Simulation summary

Cr₂VS₃ (No. 193) by r2SCAN => magnetic moment per atom 0.00 μB per atom
K3Sc3Zr2O10 (Cmcm), compare: mixture by PBEsol against the same mixture => formation energy with respect to competing phases (PBEsol) 3 meV/atom